DFT results

We ran r2SCAN+rVV10 on NbLiSeS (P6<sub>3</sub>mc) and found that its volume per atom is 16.9 Å3/atom.

We ran r²SCAN on AlHfO3F (Pc) and found that its volume per atom is 10.8 Å3/atom.